Calculated properties

glassy 60.6HfO<sub>2</sub>·14.3Ta<sub>2</sub>O<sub>5</sub>·25.1SiO<sub>2</sub> | r2SCAN+rVV10 (remark: a learned potential made the glass) | harmonic c<sub>V</sub> at 100 K: 0.129 kJ/(kg K) | harmonic c<sub>V</sub> at 150 K: 0.192 kJ/(kg K) | harmonic c<sub>V</sub> at 200 K: 0.241 kJ/(kg K) | harmonic c<sub>V</sub> at 250 K: 0.280 kJ/(kg K) | harmonic c<sub>V</sub> at 300 K: 0.309 kJ/(kg K) | harmonic c<sub>V</sub> at 400 K: 0.349 kJ/(kg K)
glassy Sc<sub>40</sub>O<sub>60</sub>, Y<sub>Sc</sub> defect, mean across sites | HSE06 (remark: this method failed its lab check; a learned potential made the glass; the carrier often lies away from the defect) | (+/0) thermodynamic transition level above the valence band edge: 0.90 eV | (+/0) thermodynamic transition level below the conduction band edge: 4.59 eV | (0/-) thermodynamic transition level above the valence band edge: 4.94 eV | (0/-) thermodynamic transition level below the conduction band edge: 0.55 eV